First-principles data

According to DD-RSH-CAM, as a correction to r2SCAN+rVV10, a (010)-oriented surface of Ca3Ga2N4 (space group C2/c, #15) has an ionisation energy by DD-RSH-CAM of 4.21 eV and an electron affinity by DD-RSH-CAM of 0.62 eV.
According to r2SCAN, against HSE06's band edges, Bi at the Si position in BeZnSi2As4 (space group I-4, #82) has a defect's donor level, below the conduction-band bottom of 0.99 eV, a defect's acceptor level, above the valence-band top of 1.29 eV and a defect's deepest level, from the nearer band edge of 0.77 eV.
According to r²SCAN, Tl3SbO4 (space group P6_3, #173) has an electronic permittivity by r2SCAN of 4.81.
According to r²SCAN, ScFeB2 (space group Pnma, #62) (spin-unpolarized) has a density of 5.08 g/cm³, a cohesive energy of 5.82 eV/atom and a states at Fermi level of 0.562 per eV per atom.
According to HSE, Cu2HgSnTe3Se (space group Cm) has a computed band gap of 0.3 eV.
According to r²SCAN, Zr2InC MAX phase (space group P63/mmc) has a magnetic moment of 0.0 μB/atom.
At the HSE level, K4U3O10 (space group I4/mmm, #139) shows a computed least direct gap of 1.94 eV.
At the r2SCAN+rVV10 level, a (010)-oriented surface of Sc2SiSe (space group Cmcm, #63) shows a surface energy of 0.5 J/m2.
According to r²SCAN, Ti36CS36 (space group P-6m2, #187) (spin-unpolarized) has a volume of 15 Å³/atom.
At the HSE level, Pr2GeP (space group Cmcm, #63) (remark: 4f levels left out) shows a computed band gap of 0.0 eV.
According to DD-RSH-CAM with spin-orbit coupling, BaAu2O4 (space group I41/a) has a computed excess of the least direct gap over the band gap by DD-RSH-CAM of 0.00 eV.
At the a hydrogen-like model (on r2SCAN+rVV10's band mass) level, interstitial Au in BiIn3S4 (space group Cc) (remark: a hydrogen-like estimate) shows a defect's donor level, below the conduction-band bottom of 0.01 eV.
At the r2SCAN+U level, orthorhombic YMO shows a bulk modulus of 172 GPa.
According to r²SCAN, a (10-11)-oriented surface of PrNiSb (space group P6_3/mmc, #194) (spin-unpolarized) has a surface energy of 1.1 J/m2.
According to r²SCAN, a (111)-oriented surface of L12 ScPt3 (space group Pm-3m, #221) has a surface energy of 2.0 J/m2.
At the r²SCAN level, MgGaF5 (space group C222_1, #20) shows a magnetic moment of 0.0 μB/atom.
According to r2SCAN+rVV10, ZnInAsSe (space group Pmn2_1, #31) has a magnetic moment of 0.0 μB/atom.
According to r²SCAN, a (113)-oriented surface of Fe5Ni7 (space group P4/mmm, #123) has an adsorption energy of whole H2 in r2SCAN of -0.39 eV.
According to r²SCAN, ordered In0.25Al0.75Sb (space group P-43m, #215) has a formation energy of -0.3 eV/atom.
At the r²SCAN level, TiZn2Ge (space group P4/mmm, #123) shows a magnetic moment of 0.0 μB/atom.
At the r2SCAN+rVV10 level, Hg3TeSe2 (space group Cc, #9) shows a magnetic moment of 0.0 μB/atom.
According to r²SCAN, CaRh6As4 (space group P-6m2) has a magnetic moment of 0.0 μB/atom.
At the r²SCAN level, a neutral O vacancy defect in Mn2ScO5 (space group Cmcm, #63) shows a change of the net moment by a vacancy of 0.33 μB.
According to r²SCAN, Ca2BeN2 (space group I4/mmm, #139) has a shear modulus of 44 GPa and a Young's modulus of 113 GPa.
At the band alignment in G0W0 (on r2SCAN's bands) level, a (01-1)-oriented surface of K3BiO4 (space group P-1, #2) (remark: about 0.6 eV more on a face of like energy) shows an ionisation energy by G0W0 of 5.42 eV, an electron affinity by G0W0 of 1.67 eV, a margin for making oxygen at pH 7 by G0W0 of 0.17 eV and a limiting margin for splitting neutral water by G0W0 at the most stable face of 0.17 eV.
According to r2SCAN+rVV10, KCdAs (space group P4/nmm) has a magnetic moment of 0.0 μB/atom.
According to r²SCAN, the (10-13) surface of KCu4S4 (space group P-3m1) has a surface energy of 0.4 J/m2.
At the r2SCANh level, Li15CuTa16O48 (space group P-1, #2) shows a computed band gap of 2.2 eV.
According to r²SCAN, Zr7TcO16 (space group P1, #1) has a formation energy of -3.4 eV/atom.
According to r²SCAN, Sr4ZrRu3O12 (space group C2/m) (remark: the magnetic order is undecided) has a magnetic moment of 0.0 μB/atom.
According to r2SCAN+rVV10, Li3GdI3Br3 (space group Cm, #8) has a formation energy of -1.6 eV/atom.
At the HSE level, LuI3 (lutetium(III) iodide) (space group P6_3/mmc, #194) shows a computed band gap of 2.8 eV. As measured, LuI3 (R-3) has a band gap of 4.2 eV.